First-principles data

At the rev-vdW-DF2 level, ZrSnS4 (C2/m) shows an average interlayer distance d of 5.822 angstrom.
At the PBE+D3(BJ) level, Zr2S2SeTe (Pm) shows an average interlayer distance d of 6.111 angstrom.
At the rev-vdW-DF2 level, Sb4Se3Te3 (C2/m) shows an average interlayer distance d of 9.841 angstrom.
According to PBE+D3(BJ), SnGeS2Se2 (Pm) has an average interlayer distance d of 5.868 angstrom.
According to PBE+D3(BJ), Ga3SeS2 (C2/m) has an average interlayer distance d of 7.797 angstrom.
At the rVV10 level, FeNiI4 (P21/m) shows an average interlayer distance d of 6.651 angstrom.
According to PBE+D3(BJ), WMoS4 (Cm) has an average interlayer distance d of 6.010 angstrom.
According to PBE+D3(BJ), MoReS4 (Pm) has an average interlayer distance d of 6.004 angstrom.
According to PBE+D3(BJ), BiSb3Te6 (Pm) has an average interlayer distance d of 9.994 angstrom.
According to r2SCAN+D3(BJ), In4Se3S (Cm) has an average interlayer distance d of 8.375 angstrom.
At the r2SCAN+D3(BJ) level, Sb4SeTe5 (C2/m) shows an average interlayer distance d of 10.26 angstrom.
According to PBE+D3(BJ), NbS2Cl2 (C2/m) has an average interlayer distance d of 6.135 angstrom.
At the PBE+D3(BJ) level, Nb2W3S5Se5 (Cm) shows an average interlayer distance d of 6.132 angstrom.
According to PBE+D3(BJ), NbMoS2Se2 (Pm) has an average interlayer distance d of 6.019 angstrom.
At the PBE+D3(BJ) level, TiSnS2Se2 (C2/m) shows an average interlayer distance d of 5.760 angstrom.
At the PBE+D3(BJ) level, BiSb5Se3Te6 (Cm) shows an average interlayer distance d of 9.783 angstrom.
According to PBE+D3(BJ), VSnSe4 (P2/m) has an average interlayer distance d of 5.672 angstrom.
At the PBE+D3(BJ) level, Mo2S2SeTe (Pm) shows an average interlayer distance d of 6.430 angstrom.
At the PBE+D3(BJ) level, HfNbS4 (P2/m) shows an average interlayer distance d of 5.722 angstrom.
According to PBE+D3(BJ), PtPdS4 (P2/m) has an average interlayer distance d of 4.553 angstrom.
At the PBE+D3(BJ) level, Sb4S5Se (Cm) shows an average interlayer distance d of 9.120 angstrom.
According to PBE+D3(BJ), BiSbSTe2 (C2/m) has an average interlayer distance d of 9.680 angstrom.
At the rev-vdW-DF2 level, FeC2N2S2 (C2/m) shows an average interlayer distance d of 5.951 angstrom.
According to PBE+D3(BJ), SrBi2O4 (C2/m) has an average interlayer distance d of 9.572 angstrom.